First-principles data

According to r²SCAN with HSE06 band edges, a Bi-for-In substitution in indium gallium zinc oxide (ZnInGaO<sub>4</sub>) [R3m, rhombohedral] (remark: a further charge may be stable) has a highest thermodynamically stable charge state of 2 e and a minimum stable charge state of 0.00 e.
At the scalar-relativistic r²SCAN level, a single gas-phase pair of neutral Te and Hf atoms (minimum-energy electronic state among those found) shows an energy gap between the two lowest electronic configurations found at 2.4 Å of 0.26 eV.
According to transition-state theory on r²SCAN+rVV10, the reaction Si-O + NH3 → Si-NH2 + H-O of one molecule with one Si-O bond in organosilicate glass (SiCOH) with 25% of its bridges as Si-CH<sub>2</sub>-Si (Si<sub>32</sub>C<sub>16</sub>O<sub>48</sub>H<sub>32</sub> model) (local geometry of one site selected for a low transition state: Si–O 1.62 Å, Si–O–Si 135°, 4 O nearest neighbours at the attacked Si, 2 Si at the leaving O) (remark: not checked against measurements; the glass is a bond-switching model; may be several orders of magnitude too high; no tunnelling or back reaction) has a log10 of the rate constant in s⁻¹ from the pre-reaction complex at 25 °C of -9.1 and a log10 of the number of reactions per bond per second at 25 °C when equilibrated with the gas at 1 bar of -15.2.
According to HSE06 ΔSCF on r²SCAN+rVV10 geometries, a C atom (in C4F5; bonded to 2 F and C; 2.6 Å above the adsorbate-free surface's top heavy atom) of reacted hexafluorobutadiene (split into C4F5 (on Si) and F (on Si)) on hydrogen-passivated Si(100)-2×1 surface with a single H on every dimer atom (at a coverage of 0.85/nm²) (remark: not checked against measurements; other products may be lower; less sure, as electrons probably drifted into a level that the hole pulls down) has a C 1s BE shift (reference: C attached to C and 2 F in C<sub>4</sub>F<sub>6</sub> vapor) of -2.40 eV.
According to HSE06-D3//r²SCAN+rVV10, SiH4 adsorbed on diamond(100)-(2×1), with one H on each dimer atom (coverage 0.99 per nm², intact) (remark: not checked against measurements) has an adsorption energy, negative when adsorption is favourable of -0.21 eV.
At the r²SCAN-D4//ωB97X-D3(BJ) level, the gas-phase dissociative electron attachment e⁻ + IrI3 → IrI2⁻ + I (remark: not checked against measurements; includes a large, rough spin-orbit shift; a ground state's spin is unsure) shows a thermochemical threshold E<sub>th</sub>(0 K) of -1.57 eV.
According to transition-state theory on RPBE//r²SCAN+rVV10, the ligand transfer F* + AlCl(CH3)2 → CH3* + AlFCl(CH3), which hands CH3 to a top Ga atom (originally bonded to 3 F and 2 O; already with 1 CH3 in place of as many F) on fluorinated β-Ga<sub>2</sub>O<sub>3</sub>(010) with 11.6 F/nm² (surface unit cell of 1.37 nm²) (remark: r2SCAN+rVV10 missed its lab check on barriers; a higher saddle may lie on the way; a lower path may exist; the barrier may be largely the molecule's release from another site; the surface is metastable, as it has a lower form) has a log10 of the rate in s⁻¹ at which a free site reacts over the barrier with the gas at 1 Torr, 350 °C of -11.8, a common logarithm of the elementary-step rate constant in s⁻¹ at 150 °C, referenced to the adsorbed state of -4.6, a common logarithm of the elementary-step rate constant in s⁻¹ at 250 °C, referenced to the adsorbed state of -1.4 and a common logarithm of the elementary-step rate constant in s⁻¹ at 350 °C, referenced to the adsorbed state of 0.7.
At the r²SCAN+rVV10 level, substitutional Cl on the Se site in freestanding InSe monolayer shows a thermodynamically stable charge state with the Fermi level at mid-gap of 1 e.